Calculated properties

Within scalar-relativistic LDA, a neutral Si atom interacting with a neutral Ir atom in vacuum (for the lowest-energy unrestricted determinant found) (remark: unlike r2SCAN's) is found to have a N↑ − N↓ at 0.9 Å separation of 1.
Within scalar-relativistic r²SCAN, a neutral Rb atom interacting with a neutral Ag atom in vacuum (for the lowest-energy unrestricted determinant found) is found to have a N↑ − N↓ at 0.8 Å separation of 0.00, a N↑ − N↓ at 0.9 Å separation of 0.00, a N↑ − N↓ at 1 Å separation of 0.00, a N↑ − N↓ at 1.1 Å separation of 0.00, a N↑ − N↓ at 1.2 Å separation of 0.00 and a N↑ − N↓ at 1.3 Å separation of 0.00.
a neutral Si atom interacting with a neutral Cr atom in vacuum (for the lowest-energy unrestricted determinant found) was studied in scalar-relativistic PBE0 (remark: unlike r2SCAN's), where its N↑ − N↓ at 0.8 Å separation equals 2 and its N↑ − N↓ at 1 Å separation equals 4.
Within scalar-relativistic r²SCAN, a neutral As atom interacting with a neutral Xe atom in vacuum (for the lowest-energy unrestricted determinant found) is found to have a N↑ − N↓ at 0.8 Å separation of 1, a N↑ − N↓ at 0.9 Å separation of 1, a N↑ − N↓ at 1 Å separation of 1, a N↑ − N↓ at 1.1 Å separation of 1, a N↑ − N↓ at 1.2 Å separation of 1 and a N↑ − N↓ at 1.3 Å separation of 1.
a neutral Ti atom interacting with a neutral W atom in vacuum (for the lowest-energy unrestricted determinant found) was studied in scalar-relativistic ωB97M-V (remark: unlike r2SCAN's), where its N↑ − N↓ at 1.8 Å separation equals 2.
Within scalar-relativistic r²SCAN, a neutral F atom interacting with a neutral Ar atom in vacuum (for the lowest-energy unrestricted determinant found) is found to have a N↑ − N↓ at 0.9 Å separation of 1, a N↑ − N↓ at 1 Å separation of 1, a N↑ − N↓ at 1.1 Å separation of 1, a N↑ − N↓ at 1.2 Å separation of 1, a N↑ − N↓ at 1.3 Å separation of 1 and a N↑ − N↓ at 1.4 Å separation of 1.
a neutral Tc atom interacting with a neutral Ta atom in vacuum (for the lowest-energy unrestricted determinant found) was studied in scalar-relativistic r²SCAN, where its N↑ − N↓ at 1.5 Å separation equals 0.00, its N↑ − N↓ at 1.6 Å separation equals 0.00 and its N↑ − N↓ at 1.8 Å separation equals 0.00.
Within scalar-relativistic r²SCAN, a neutral F atom interacting with a neutral Te atom in vacuum (for the lowest-energy unrestricted determinant found) is found to have a N↑ − N↓ at 0.2 Å separation of 1, a N↑ − N↓ at 0.25 Å separation of 1, a N↑ − N↓ at 0.3 Å separation of 1, a N↑ − N↓ at 0.35 Å separation of 1, a N↑ − N↓ at 0.4 Å separation of 1 and a N↑ − N↓ at 0.45 Å separation of 1.